First-principles data

transition-state theory on optB88-vdW//r2SCAN+rVV10 (no better than guessing on published processes) run on bare TiN(100) versus amorphous SiO₂ with 4.1 OH per nm², initial uptake of tricarbonyl(trimethylenemethane)ruthenium after the inhibitor hexafluoroacetylacetone (enol) (100 Pa; a full layer wherever it stays), precursor pressure of 10 Pa (remark: r2SCAN+rVV10 missed its lab check on sticking probabilities; first steps on ideal surfaces, not a film's selectivity; one patch of a glass that a learned potential made; the reference surface relaxed to a lower form; the slab has a lower form; this approach missed its lab check on selectivity; uptake on TiN(100) may be too low) finished: log10 of the uptake rate on TiN(100) over that on SiO2 (150 °C) = -41.7